Simulation summary

crystal & symmetry & method & remark & ΔH_mix relative to Pb2SnMgTe4 (C2/m) and Pb2SnMgS4 (C2/m) [meV atom⁻¹] \\
\hline
Pb2SnMgTeS3 & P-1 & HSE06 & doubtful: the cell and its end members may not have kept one structure & 46.05 \\